With r²SCAN, we obtain for Cs2AuAs (Cmcm) a crystal density of 6.035 g/cm^3, a mean distance to the closest neighbouring atom of 3.099 Å, a unit-cell edge length a of 11.14 Å, a lattice parameter b of 7.818 Å, a lattice constant c of 6.797 Å and an average distance from the Cs site to its 15 nearest neighbors of 4.021 Å. Calculations on LiAg2NbSe2S2 (P2) with HSE yield a crystal density of 3.801 g/cm^3, a mean distance to the closest neighbouring atom of 2.418 Å, a unit-cell edge length a of 6.112 Å, a lattice parameter b of 6.114 Å, a lattice constant c of 6.292 Å and a cell angle beta (conventional cell) of 92.70 °.